Calculated properties

Crystal & Case & Theory & Remark & ¹⁷O NMR quadrupolar coupling parameter C_Q [MHz] \\
\hline
low-density a-InGaZnO4 model with ρ = 5.24 g·cm⁻³ & O atom (bonded to 1 In and 3 Zn; 3.17 Å from the defect) at an O vacancy holding one H (charge -1; as H on metal; the missing O was bonded to 2 Ga and 1 Zn; nearest metals Ga at 2.0 Å, Ga at 2.2 Å, In at 2.6 Å, Zn at 2.6 Å and Ga at 3.3 Å) & LAK on r2SCAN geometries & such values missed their lab check; a learned potential made the glass; it may ionize in a larger cell; metals trap two of the electrons, and in HSE06 such forms are almost never as stable as charge +1 & -1.51 \\